Simulation summary

Compound, Method, Remark, Shortest bond between an W atom of the adsorbate and an W atom of the surface [Å], Smallest bond length between C of the adsorbate and W of the surface [Å], Smallest bond length between H of the adsorbate and W of the surface [Å], d_max(W-C) within the adsorbate [Å], d_max(C-H) within the adsorbate [Å], d_max(W-H) within the adsorbate [Å]
W(CH2)(CH3)5 adsorbed on W(110), rev-vdW-DF2, "some starts fell apart, so it may be short-lived", 2.62, 2.22, 2.09, 2.59, 1.18, 2.03